First-principles data

Task: estimate the MVS result for the ZrTiPd (101) surface (space group P4/mmm) (12.2 Å thick).
Answer: work function φ 3.16 eV

Task: estimate the BEEF-vdW result for the Nb4InTe4Se4 (001) surface (space group F-43m) (16.5 Å thick).
Answer: average DOS within approximately ±0.2 eV of the Fermi level 0.525 states/eV per atom